Q: What does TPSS give for the (110) face of ordered InTe0.5S0.5 (Pmn21, orthorhombic) (slab thickness = 7.8 Å)?
A: The electron affinity is 4.56 eV.

Task: estimate the optB88-vdW result for intermetallic Co2Os (C2/c, monoclinic) (remark: doubtful: it includes the strain energy of another functional's geometry).
Answer: energy of mixing from Os and Co in the P63/mmc structure 49.08 meV/atom

Q: What does DFT (LDA) give for the (11-20) face of 2H-AlP (slab thickness = 9.7 Å)?
A: The calculated smallest direct gap is 1.843 eV.
Measurements on bulk AlP (F-43m) find a smallest direct gap of 3.62 eV.

Task: estimate the DFT-PBE result for the (101) surface of C16 Zr2Ni (I4/mcm) (8.2 Å film).
Answer: work function 3.51 eV

Q: What does HSEsol give for a sheet of WMoO4 (Cm) (5 layers)?
A: The ionization potential is 6.98 eV.

Q: What does DFT (LDA) give for a free-standing 2D crystal of Bi2Sb4Se6Te3 (C2/m, monoclinic) (1 ML)?
A: The electron affinity is 4.81 eV.

Q: What does WC give for a neutral Hf vacancy (4-fold site) in HfGe2N4 (R3m) (28-atom cell, from the pure elements) (remark: doubtful: it includes the strain energy of another functional's geometry)?
A: The formation energy is 11.83 eV.

Task: estimate the PET-OMat-S+D3(BJ) (machine-learned potential) result for neutral He at an interstitial site (He_i) in sodium lithium tantalum oxide (NaLiTa2O6) (R3, rhombohedral) (40-atom supercell, referenced to the pure elements).
Answer: formation energy 0.94 eV

Task: estimate the DFT-HSE06 result for alpha-quartz SiO2 (P3221, trigonal).
Answer: calculated band gap 7.43 eV
Experiment gives it a band gap of 9.0 eV (quartz, approximate).

Task: estimate the r2SCAN+rVV10 result for Br substituting for Te (site 2 of 4) in SnGeBi4Te8 (P-1) (1 in 16).
Answer: substitution energy -0.20 eV

Task: estimate the SevenNet-0 (machine-learned potential) result for zinc-blende ZnS (F-43m).
Answer: shear modulus (Hill average) 31.68 GPa, Young's modulus (Hill average) 82.80 GPa, elastic constant C11 98.60 GPa, elastic constant C12 57.90 GPa, elastic constant C44 42.62 GPa and Poisson's ratio (Hill average) 0.307
In experiments on it, the shear modulus is 31.5 GPa (sphalerite, 298 K, isotropic average), the Young's modulus is 74.5 GPa (Cleartran grade), the C11 is 104.6 GPa (cubic, 293 K), the C12 is 65 GPa (cubic, single crystal), the C44 is 43.6 GPa (sphalerite, single crystal, 298 K) and the Poisson's ratio is 0.318 (zincblende, polycrystal, CVD multispectral grade).

Task: estimate the TPSS result for the (001) face of galena (PbS) (Fm-3m, cubic) (slab thickness = 14.8 Å).
Answer: electron affinity 3.44 eV
Experiment gives PbS (Fm-3m) an electron affinity of 4.6 eV (300 K).

Q: What does r2SCAN+rVV10 give for a sheet of SnBiSbTe4 (C2/m) (1 layer)?
A: The mean electron effective mass is 0.13 electron masses.

Q: What does vdW-DF2 give for a neutral vacant Se site (Va_Se) in ordered CdTe0.25Se0.75 (P-43m, cubic) (32-atom simulation cell)?
A: The calculated widest gap near the Fermi level is 1.088 eV and the calculated gap between filled and empty levels is 1.088 eV.

Q: What does DFT-PBE give for the (001) surface of AgFeAs (P4/nmm) (18.0 Å film) (remark: doubtful)?
A: The work function is 3.55 eV.

Task: estimate the DFT-PBE result for tiemannite (HgSe).
Answer: bulk modulus 43 GPa
Experiment gives it a bulk modulus of 50 GPa (zincblende).

Task: estimate the DFT (LDA) result for VMnB (Fmmm).
Answer: density of states within about 0.4 eV of the Fermi level 0.891 states/eV per atom, spin polarisation near the Fermi level 3.54 % and largest spin moment on one atom 0.494 μB

Task: estimate the DFT-PBEsol result for BiSb3SeTe5 (P1, triclinic).
Answer: lattice constant a 4.249 Å, lattice constant b 7.379 Å and lattice constant c 10.25 Å

Task: estimate the rev-vdW-DF2 result for a neutral vacant Si site (Va_Si) (site 2 of 4) in ordered Zr0.5Ti0.5Si2 (Amm2, orthorhombic) (30-atom supercell, referenced to the pure elements) (remark: doubtful: it includes the strain energy of another functional's geometry).
Answer: formation energy 1.25 eV

Task: estimate the PBE+D3(BJ) result for Hg substituting for Zn in ZnO (F-43m) (1 in 16) (remark: doubtful: it includes the strain energy of another functional's geometry).
Answer: substitution energy 2.63 eV

Task: estimate the DFT-r2SCAN result for a neutral Sc-on-Mg antisite (Sc_Mg) in magnesium scandium gallium oxide (MgScGaO4) (R3m, rhombohedral) (28-atom simulation cell).
Answer: mean outward shift of the defect site's first shell of neighbours 0.009 Å and largest shift of a host atom 0.075 Å

Q: What does PBE+D3(BJ) give for rock salt InAs?
A: The density of states within about 0.2 eV of the Fermi level is 0.556 states/eV per atom and the mean Fermi velocity is 8.430 10⁵ m/s.

Task: estimate the DFT-PBE result for the (010) face of β-ZrSi (slab thickness = 5.0 Å).
Answer: density of states within about 0.2 eV of the Fermi level 0.531 states/eV per atom

Q: What does DFT-PBEsol give for the (111) face of isoferroplatinum (FePt3) (slab thickness = 4.5 Å) (remark: not the ground state)?
A: The surface energy is 1.94 J/m².